DFT results

| Crystal | Space group | System | Functional | Computed direct band gap [eV] |
|---|---|---|---|---|
| monoclinic RbAsS₂ | Cc, No. 9 | +2% (010) biaxial strain, out-of-plane dimension fixed | hybrid DFT (HSE06) | 2.855 |
| cubic MgTiIrAl | F-43m, No. 216 | (001) plane strained biaxially by +2.4% | WC | 1.217 |